Computed values

G0W0@ωB97X-D3(BJ)//ωB97X-D3(BJ) run on gaseous COI2, name: diiodooxocarbon finished: binding energy of occupied level 7, counted from the highest, with levels of like energy grouped = 16.0 eV, binding energy of occupied level 8, counted from the highest, with levels of like energy grouped = 18.4 eV
DFT-r2SCAN run on amorphous phase of In-Ga-Zn-O with 2:3:1 cation stoichiometry, O atom (bonded to 1 In, 1 Ga and 1 Zn; 3.84 Å from the defect) at interstitial H (charge -1; as H on metal; nearest metals Ga at 1.7 Å, In at 2.2 Å, Ga at 2.8 Å, Zn at 2.9 Å and In at 3.0 Å) (remark: not checked against measurements; a learned potential made the glass; usually not the lowest form at this charge; includes a lasting rearrangement of the glass; without the cell's charged background, about 0.2 eV higher per unit of positive charge; with the core hole its sign may differ) finished: ΔE_B(O 1s, initial state) with respect to the pristine-film O average = -0.82 eV, O 1s binding energy shift in the initial-state approximation, relative to the same atom without the defect = 0.17 eV
BEEF-vdW on rescaled rev-vdW-DF2 geometries run on outward diffusion of N at the Ir(100) surface, 1.7 N atoms/nm², from its most stable site 2.15 to 4.3 Å deep to that up to 2.15 Å deep (remark: not checked against measurements; the real surface reconstructs, unlike this one; the saddle leads to a state with a displaced host atom; not the effective barrier, as the route passes a lower minimum that would trap the atom) finished: transition-state energy relative to the initial state, excluding zero-point energy = 1.62 eV
DD-PBE0 on HSE06 geometries run on rutile GeO2 (P42/mnm), Au on Ge's site, charge -1, spin 1, about D2h symmetry, nucleus: Au with 6 O at 2.07 to 2.08 Å, part of the defect and with the most spin (remark: transition-metal guests' couplings missed their lab check; the orbital term is left out, and may be large) finished: A_iso(¹⁹⁷Au) = -142 MHz, b(¹⁹⁷Au) (A_∥ = A_iso + 2b) = -2.34 MHz
DD-r2SCAN run on Si, substitutional Ge next to interstitial Si (Ge(Si)–Si(i)), net magnetization 0 μB (q = +2), 1 μB (q = +1) (remark: one charge is never the lowest (negative U)) finished: mass-weighted atomic displacement between the relaxed +2 and +1 charge states = 3.06 amu^½ Å, largest atom displacement on changing charge state, +2/+1 = 0.51 angstrom
r2SCAN ΔSCF on r2SCAN+rVV10 geometries run on bare (100)-oriented copper surface, Cl atom (in Cl4W; bonded to W, and to Cu of the surface; one of 4 alike) of the adsorbed product of the step WCl5 → WCl4* + Cl*, adsorbed at a surface density of 0.99 × 10¹⁴ per cm² (remark: not checked against measurements; may be in another magnetic state; the product may have lower forms) finished: Cl 2p3/2 BE shift (after adding the work function of the surface without adsorbates, reference: Cl attached to H in HCl vapor) = -4.60 eV, Cl 2p3/2 BE shift, initial-state part (adsorbate-free surface WF added, reference: Cl bonded to H in gas-phase HCl) = 0.24 eV, electronic relaxation part of the work-function-corrected chlorine 2p3/2 XPS shift vs. Cl attached to H in HCl vapour (Φ of the adsorbate-free surface added) = -4.84 eV
rev-vdW-DF2 run on the reaction Rh(CH2CHCH2)(CO)2* → Rh(CH2CHCH)(CO)2* + H* on Rh(211) precovered with 1.9 CH2CHCH2 per nm², 1.07 nm² cell finished: transition-state C–H bond length for the bond being broken = 1.62 angstrom, absolute value of the transition-state imaginary frequency, frozen slab = 805 cm⁻¹, net atomic Bader charges summed over the adsorbate in the transition state = -0.49 e, ΔZPE‡ (forward) = -0.10 eV
B3LYP-D4/C-PCM run on the aqueous cleavage of the Si-O bond of Si(OH)3-OH by acid hydrolysis with H3O⁺, 2 further explicit waters, etchant at 1 mol/L, associative path (remark: this method missed its lab check; probably too high, as the hydronium must stay beside the bond) finished: free energy rise between the two structures that determine the ωB97M-V barrier (25 °C) = 64.3 kJ/mol
DFT-r2SCAN run on H interstitial in amorphous In-Sn-O (In:Sn = 9:1), charge +1, hydroxyl O bonded to In at 2.21, 2.32 and 2.35 Å, next O at 1.75 Å from H (remark: a learned potential made the glass; this method's wavenumbers just missed their lab check) finished: harmonic O–H bond-stretching wavenumber = 3254 cm⁻¹, oxygen–hydrogen bond length = 0.988 angstrom, Bader charge of H = 0.60 e
r2SCAN+rVV10 with HSE06 band edges run on wurtzite CdSe (P63mc), Pb on Cd's site (remark: spin-orbit coupling matters here, and is left out; a charge may not be stable) finished: ε(+2/+1) − E_v = 0.16 eV, E_c − ε(+2/+1) = 1.43 eV
DFT-r2SCAN run on HfZrO4 (Pc, monoclinic), La incorporated on the Zr sublattice next to Ti incorporated on the Hf sublattice (La(Zr)–Ti(Hf)), polar orthorhombic phase, alternating Hf/Zr (001) layers, charge state -1 (remark: such values missed their lab check, which had only other elements) finished: initial-state Zr 3d core-level binding energy shift relative to the pristine crystal for an atom 3.4 Å from the defect center = -0.27 eV
PBEsol on rescaled r2SCAN geometries run on added chlorine atom in amorphous W64B20N16, in one cell, at the most stable site, with nearby atoms W 2.40, W 2.47, W 2.48, N 2.72, W 2.77 Å away, without zero-point energy (remark: not checked against measurements; a most stable site has a host atom moved to another place, and a lower one may have been missed; a learned potential made the glass) finished: energy of solution per solute atom at the most favorable site with respect to gas-phase Cl2 = 0.40 eV
ωB97X-D3(BJ) run on gaseous Rh(C2H4)2Br finished: molecular dipole moment = 4.95 D
RPBE ΔSCF on r2SCAN+rVV10 geometries run on 0.25 ML O(hcp)/Ru(0001)-(2×2), Zn atom (bonded to 2 C, and to Ru of the surface) of intact adsorbed ZnEt2, adsorbed at a surface density of 0.57 × 10¹⁴ per cm² (remark: its lab check passed, but had no case like this; its calibration, in a metal, may not carry over; at best metastable, as a reacted form is lower) finished: Zn 2p3/2 BE (vs. E_F, one-point calibration to experiment) = 1021.31 eV
DFT-PBEsol run on N diffusion along the Ir(111)/O-terminated α-quartz SiO2(0001) coincidence interface, 13:4 heterointerface supercell, azimuthal angle 13.9°, misfit strain of -0.4% and -0.4% accommodated in SiO2 (remark: the same calculation in r2SCAN missed its lab check; an idealized interface; some host atoms leave their sites in the lowest form) finished: E_m of interstitial N along [-101] = 1.81 eV, E_m of interstitial N along [1-21] = 1.81 eV
HSE06-D3(BJ)//r2SCAN+rVV10 with a ωB97M-V cluster correction run on H/Ge(100)-(2×1) with H-Ge-Ge-H dimers, etch step (*Ge)2(*GeH)Ge(OH) + H2O(g) + H2O(g) → (*Ge)(*GeH)Ge(OH)2 + *GeH + H2O(g) (H2O breaking the Ge-Ge back bond, with a second H2O as the proton's relay), cell area 1.28 nm² (remark: not checked against measurements) finished: pre-reaction coadsorption energy of the two molecules (negative values indicate binding) = -0.94 eV, net energy change from isolated reactants to isolated products = 0.47 eV, reaction energy from separated reactants to adsorbed products = -0.01 eV, desorption energy of the gas-phase product = 0.48 eV
HSE06 on r2SCAN geometries run on amorphous phase of In-Ga-Zn-O with 4:1:1 cation stoichiometry, O atom (bonded to 4 In; 3.61 Å from the defect) at an O vacancy holding one H (charge -1; as H on metal; the missing O was bonded to 4 In; nearest metals In at 1.6 Å, In at 2.0 Å, In at 2.3 Å, In at 2.7 Å and In at 3.8 Å) (remark: such values missed their lab check; a learned potential made the glass; it may ionize in a larger cell; metals trap two of the electrons, and in HSE06 such forms are almost never as stable as charge +1) finished: ¹⁷O quadrupolar coupling constant C_Q = -2.96 MHz
r2SCAN+rVV10 run on a free-standing (001) film of 6 cation layers cut from antipolar orthorhombic (Pbca) ZrO2, indexed on a 10.1 × 5.3 × 5.1 Å cell, bare, doped with 2 Y for Zr and 1 O vacancy per 53 Å² cell, dopants in the outermost cation layer (remark: not checked against measurements; includes a lasting rearrangement of the host) finished: average effective coordination number (ECN) of yttrium atoms = 5.15, average Y–ligand distance in the first coordination shell = 2.245 angstrom, average q_Bader(Y) = 2.22 e, smallest yttrium–yttrium spacing = 4.15 angstrom, minimum distance between Y and the oxygen vacancy = 2.42 angstrom, bond-vector change averaged over bonds far from the dopants = 0.02 angstrom
RPBE//r2SCAN+rVV10 run on Br-covered Ti(0001) (0.8 Br atoms per nm² on the terrace), etch step *Ti + *Br → TiBr(g) (the Ti is an adatom, and takes Br from the terrace), 1.19 nm² supercell (remark: not checked against measurements; its electronic state is in doubt; r2SCAN+rVV10's magnetism here may be an artefact; the saddle may be that of another motion) finished: reaction barrier = 0.13 eV, E_TS − E_products(ads) = 0.13 eV
binary-encounter-Bethe (BEB) theory on G0W0 levels//ωB97X-D3(BJ) run on gaseous AlCl(NH3), name: amminechloroaluminium (remark: not checked against measurements) finished: electron ionization (EI) cross-section peak energy = 58 eV
rev-vdW-DF2//r2SCAN+rVV10 run on H-terminated Si0.5Ge0.5(100)-(2×1) with one H per dimer atom, etch step (*Si)2(*SiH)GeH → the surface without it + GeH2(g) (GeH2 leaving, with its neighbour's H), at the Ge that starts bonded to H at 1.54, Si at 2.40, Si at 2.41 and Si at 2.44 Å, whose 2.41 Å bond breaks, whose 2.40 Å bond breaks, whose 2.44 Å bond breaks, 1.22 nm² cell (remark: r2SCAN+rVV10 missed its lab check on barriers; for the first to leave a perfect terrace; one random arrangement of the alloy; the products lie above the transition state; the saddle covers only part of the step) finished: activation energy E_a = 1.39 eV
PBEsol ΔSCF on r2SCAN+rVV10 geometries run on hydroxylated wurtzite ZnO(0001) surface with 5.6 OH per nm² in bridge sites, surface Zn atom (bonded to 3 O, and to Cl of the adsorbate; 1.4 Å below the adsorbate-free surface's top heavy atom; Zn-O 1.92 to 1.96 Å, Zn-adsorbate Cl 2.41 Å) beside intact adsorbed HfCl4, adsorbed at a surface density of 0.92 × 10¹⁴ per cm² (remark: its lab check passed, but had no case like this; the slab has an unscreened polarization field; the slab's own field lowers the top's lines by roughly 0.2 eV against the substrate's; its calibration, in a metal, may not carry over; a bond of the surface opens) finished: binding energy E_b of the zinc 2p3/2 level with respect to the vacuum level of the surface without adsorbates (calibrated to one measured line) = 1024.46 eV
r2SCAN+rVV10 run on (Zn, Ta) co-doped rutile TiO2 with 2 Zn and 4 Ta on Ti sites in 12 formula units, lowest arrangement found, stress-free, space group Cmmm (remark: not checked against measurements) finished: ⟨Ti–X⟩ bond length = 1.952 angstrom, shortest Ti–X bond (X = any bonded atom) = 1.885 angstrom, effective co-ordination number of titanium = 5.8, maximum Ti displacement from the ideal position = 0.09 angstrom, ⟨Ta–X⟩ bond length = 1.975 angstrom, shortest Ta–X bond (X = any bonded atom) = 1.910 angstrom
PBEsol on HSE06+D3(BJ) geometries run on amorphous HfO2/monolayer WS2 stack, S vacancy (charge -1; spin moment 1 μB; 1.5 Å into the monolayer WS2 from the interface; nearest its centre are W at 2.4 Å, W at 2.4 Å and W at 2.4 Å) in a stack (remark: atoms' shifts narrowly missed their lab check; one small model of the interface) finished: defect-induced initial-state ΔE_B(W 4f) for one atom at a distance of 3.9 Å from the defect center = -0.30 eV, defect-induced initial-state ΔE_B(O 1s) for one atom at a distance of 3.9 Å from the defect center = -0.06 eV, average initial-state W 4f BE shift due to the defect for 2 atoms 4.0 Å from its center = -0.31 eV, defect-induced initial-state ΔE_B(Hf 4f) for one atom at a distance of 4.0 Å from the defect center = -0.02 eV, defect-induced initial-state ΔE_B(O 1s) for one atom at a distance of 4.3 Å from the defect center = -0.04 eV